Computed values

SnPtS4 (C2/m), sheet, 1 layer / PET-MAD-S 1.6+D3(BJ) (machine-learned potential) / formation energy per atom: -0.48 eV per atom